Simulation summary

1. Ta$_{3}$Ti$_{5}$ (R32, no. 155): DFT-PBEsol formation energy 0.09 eV/atom
2. CdGd$_{3}$O (R-3m, no. 166), under uniaxial strain of -1% in the [0001] direction: CHGNet 0.3.0 (machine-learned potential) energy relative to the unstrained cell 0.464 meV/atom, uniaxial stress, positive in tension -0.592 GPa
3. WSCl$_{4}$ (tungsten thiotetrachloride) (P-1, no. 2): HSE06+D3(BJ) electron effective mass 3.37 m_e
4. Mg$_{2}$Pb$_{2}$Se$_{5}$Sn (I4/mmm, no. 139): DFT-r2SCAN hole mass (harmonic mean over directions) 0.121 m_e
5. orthorhombic ZnSiN2 (Pna21): DFT-HSE06 theoretical band gap 4.84 eV
6. C$_{10}$H$_{2}$Cl$_{2}$O$_{2}$S$_{2}$ (C2/c, no. 15): r²SCAN+rVV10 hole mass (harmonic mean over directions) 1.682 m_e
7. Co$_{2}$Cu$_{2}$O$_{6}$Te (C2/m, no. 12): DFT-r2SCAN density 6.294 g/cm³, mean distance to the nearest neighbour 2.001 Å, lattice constant a 5.587 Å, lattice constant b 8.554 Å, lattice constant c 5.536 Å, β of the conventional cell 110.8 °
8. CaIn2Se4 (P-42m): DFT-PBEsol (remark: without LO-TO splitting) highest zone-center phonon 221 cm-1